Task: estimate the r2SCAN on HSE06 geometries result for a H interstitial paired with Y substituting for La (H_i–Y_La) in hexagonal La2O3 (charge 0, spin 1/2, about Cs symmetry, nucleus: O with 1 Y at 2.24 Å, 3 La at 2.38 to 2.46 Å and 1 H at 2.56 Å, 2.56 Å from the atom with the most spin) (remark: this charge is never the stable one).
Answer: ¹⁷O nuclear quadrupole coupling e²Qq/h -0.38 MHz and Voronoi spin population of the atom 0.039 electrons

Q: What does r2SCAN on HSE06 geometries give for S substituting for O paired with Mg substituting for Ga (S_O–Mg_Ga) in β-Ga2O3 (C2/m) (charge 0, spin 1/2, on the O site with 3 Ga at a mean 1.91 Å and the Ga site with 6 O at a mean 2.00 Å, about C1 symmetry, nucleus: O with 3 Ga at 1.86 to 2.03 Å and 1 Mg at 2.14 Å, 2.98 Å from the atom with the most spin) (remark: this charge is never the stable one; the sign means little, as η is near 1)?
A: The ¹⁷O nuclear quadrupole coupling e²Qq/h is 3.10 MHz.

Q: What does r2SCAN on HSE06 geometries give for W substituting for Zr (W_Zr) in monoclinic O2Zr (charge -1, spin 3/2, about C1 symmetry, nucleus: O with 2 Zr at 2.04 to 2.13 Å and 1 W at 2.12 Å, 2.12 Å from the atom with the most spin)?
A: The ¹⁷O nuclear quadrupole coupling e²Qq/h is -2.09 MHz and the Voronoi spin population of the atom is 0.081 electrons.

Task: estimate the r2SCAN on HSE06 geometries result for Ag substituting for Ti (Ag_Ti) in rutile O2Ti (charge 0, spin 1/2, about D2h symmetry, nucleus: O with 3 Ti at 1.95 to 1.97 Å, 4.54 Å from the atom with the most spin, mean of 2 alike) (remark: this charge is never the stable one).
Answer: ¹⁷O nuclear quadrupole coupling e²Qq/h 1.28 MHz and Voronoi spin population of the atom 0.012 electrons

Q: What does r2SCAN on HSE06 geometries give for Zr substituting for Hf paired with Nb substituting for Hf (Zr_Hf–Nb_Hf) in monoclinic HfO2 (P2_1/c) (charge 0, spin 1/2, about C1 symmetry, nucleus: O with 1 Nb at 2.00 Å and 2 Hf at 2.07 to 2.13 Å, 2.0 Å from the atom with the most spin) (remark: the sign means little, as η is near 1)?
A: The ¹⁷O nuclear quadrupole coupling e²Qq/h is 1.49 MHz.

Task: estimate the r2SCAN on HSE06 geometries result for an Al vacancy defect paired with Hf substituting for Al (v_Al–Hf_Al) in alpha-Al2O3 (R-3c) (charge -1, spin 1/2, about C1 symmetry, nucleus: O with 4 Al at 1.86 to 2.02 Å, 2.5 Å from the atom with the most spin) (remark: the sign means little, as η is near 1).
Answer: ¹⁷O nuclear quadrupole coupling e²Qq/h 0.86 MHz

Q: What does r2SCAN on HSE06 geometries give for Al on Mg's site next to interstitial H in MgO (Fm-3m) (charge +1, spin 1/2, about Cs symmetry, nucleus: O with 1 H at 1.91 Å and 6 Mg at 2.06 to 2.18 Å, 1.91 Å from the atom with the most spin, mean of 2 alike) (remark: this charge is never the stable one)?
A: The ¹⁷O nuclear quadrupole coupling e²Qq/h is -0.70 MHz and the Voronoi spin population of the atom is 0.129 electrons.

Task: estimate the HSE06 result for W substituting for Hf (W_Hf) in ordered Hf0.5Zr0.5O2 (Pc) (polar orthorhombic phase, Hf and Zr in alternate (001) planes, charge -1, spin 3/2, about C1 symmetry, nucleus: O with 2 Zr at 2.01 to 2.14 Å and 1 W at 2.06 Å, 2.06 Å from the atom with the most spin) (remark: the sign means little, as η is near 1).
Answer: ¹⁷O nuclear quadrupole coupling e²Qq/h -2.24 MHz and EFG asymmetry (Vxx − Vyy)/Vzz 0.92